Computed values

When SrHOI [P6$_{3}$mc, No. 186] is calculated with DFT-HSE06, the m$_{e}$* is 0.34 m₀.